DFT results

Formula; Space group; System; Method; Result
tetragonal Au1 Na3 O2; P4_2/mnm, #136; 197Au Mössbauer resonance; r²SCAN; "gold quadrupole splitting Δ -5.77 mm/s; principal EFG component Vzz at the Au site -54.4 ×10²¹ V/m²; asymmetry parameter of the electric field gradient at Au 0.05"
hexagonal Eu1 Hg1 Sn1; P6_3mc, #186; -; r²SCAN; "Hg quadrupolar coupling constant CQ (absolute value) 121 MHz; highest nuclear quadrupole resonance frequency of mercury 60.4 MHz"